Computed values

| Compound | Symmetry | System | Theory | Remark | Result |
|---|---|---|---|---|---|
| ZrCrB | P4/nmm | - | SevenNet-0 (machine-learned potential) | - | lowest zone-centre optic mode frequency (negative when imaginary) 130.9 cm-1 |
| A15 V3Pt | Pm-3n | Co incorporated on the Pt sublattice, sublattice concentration 1/8 | HSE06 hybrid DFT | doubtful: it includes the strain energy of another functional's geometry | energy of substitution 1.98 eV |
| half-Heusler GdPdBi | - | (110)-oriented surface, 4.7-Å-thick slab | r2SCAN meta-GGA | - | net magnetic moment μ 2.33 μB per atom |
| ordered InGa0.5Al0.5NP | P1 | - | DFT (PBEsol) | doubtful: it relaxed to a cell whose proportions differ from the given one's by over 8% | mean atomic volume 17.4 Å^3/atom |
| ordered Ga0.6Al0.4P0.4As0.6 | Cm | Pb incorporated on the Al sublattice (site 2 of 2), sublattice concentration 1/6 | DFT (PBEsol) | - | energy of substitution 2.24 eV |
| ordered Sn0.6Ge0.4SSe | Cm | two-dimensional crystal, 1 monolayer | HSE06+D3(BJ) | doubtful | IP 6.40 eV |
| Sc5BiTe4 | Immm | (010)-oriented surface, 8.8-Å-thick slab | r2SCAN meta-GGA | - | surface energy σ 0.39 J m⁻² |
| MoPtNi2 | I-4m2 | (100) surface, 5.4 Å film | BEEF-vdW | - | calculated bandgap 0.00 eV |
| K2H2MnOF5 | P21/m | N incorporated on the O sublattice, sublattice concentration 1/4 | vdW-DF2 | not the ground state; doubtful: the moment doesn't fit the electron count, so bands are partly filled on this k-mesh | total spin magnetic moment of the cell 16.55 μB; highest spin magnetic moment among all atomic sites 3.604 μB |
| MnFe5Ni4 | P4/mmm | Co substituting for Ni (next to 4 Fe, 4 Mn and 4 Ni), 12.5% Co | PBEsol+DMFT | - | largest paramagnetic-state d-shell local moment at long times 1.976 μB; largest instantaneous d-electron local moment 2.550 μB |
| ordered Sr0.5Ca0.5TiO3 | I-42m | neutral Ti vacancy, simulation box of 40 atoms | PBEsol+U | - | total spin magnetic moment of the cell 3.981 μB; highest spin magnetic moment among all atomic sites 0.407 μB |
| BaPd2Ga | P63/mmc | (11-20)-oriented surface, 8.8-Å-thick slab | HSE06 hybrid DFT | - | density of states within about 0.2 eV of the Fermi energy 0.453 states/eV per atom |